Crystal & Space group & Functional & Remark & Result \\
\hline
orthorhombic MgCrO$_{4}$ & #63 & r²SCAN+rVV10 & - & net moment 0.00 μB/atom \\
cubic InP (110) covered by hexagonal Ti$_{2}$AlC (0001), fit 3 & - & r²SCAN+rVV10 & this method failed a lab check: work of separation & work of separation 3.02 J/m² \\